{"compound": "Sc₃CoIn₃Sn₂", "space_group": "P6̄2m", "method": "r²SCAN", "sizes of spin moments (with spin-orbit coupling, Co) [μB]": 1.01}